Simulation summary

With HSE, we obtain for a substitutional Sb impurity at the Ge site (Sb_Ge) in CaGe₂P₂ (R3̄m) (sublattice concentration 1/14) (remark: doubtful: it includes the strain energy of another functional's geometry) an energy of substitution of 0.98 eV. Calculations on a substitutional Cu impurity at the Sn site (Cu_Sn) (site 2 of 5) in Sn₇ZnO₈ (Amm2) (sublattice concentration 1/14) with HSE06+D3(BJ) (remark: doubtful: it includes the strain energy of another functional's geometry) yield an energy of substitution of 1.91 eV. Calculations on a substitutional Sb impurity at the P site (Sb_P) in B8 aluminum phosphide (sublattice concentration 1/18) with mBEEF (remark: doubtful: it includes the strain energy of another functional's geometry) yield an energy of substitution of 1.64 eV. With r²SCAN, we obtain for a substitutional Pb impurity at the In site (Pb_In) in silver indium telluride (AgInTe₂) (Pna2₁) (sublattice concentration 1/8) an energy of substitution of 1.06 eV. With r²SCAN, we obtain for a substitutional P impurity at the S site (P_S) in Mg₂OS (Pmmn) (sublattice concentration 1/8) an energy of substitution of 3.35 eV. Calculations on a substitutional Sb impurity at the Si site (Sb_Si) in wurtz-stannite Ag₂CdSiS₄ (sublattice concentration 1/4) with HSE yield an energy of substitution of 2.77 eV. With HSE, we obtain for a substitutional Ge impurity at the Al site (Ge_Al) (site 1 of 2) in aluminum hydride (AlH₃) (Cmcm) (sublattice concentration 1/18) (remark: doubtful: it includes the strain energy of another functional's geometry) an energy of substitution of 3.23 eV. Calculations on Cd substituting for In (site 2 of 2) in ε-InSe (P-6m2) (1 in 16) with PET-OMat-S+D3(BJ) (machine-learned potential) yield an energy of substitution of 0.53 eV.